{"compound": "orthorhombic PZO", "system": "Ta at the Pb position, at the 4h position with 8 O nearest neighbours, average bond length 2.73 Å", "method": "HSE06", "remark": "this charge state isn't settled", "distance from the Ta atom to its nearest neighbour, O (charge -2) [Å]": 2.06, "displacement of the Ta atom from the lattice site (charge -2) [Å]": 1.29}